DFT results

AcRuO4Br (space group C2/m) by HSE → theoretical band gap 2.01 eV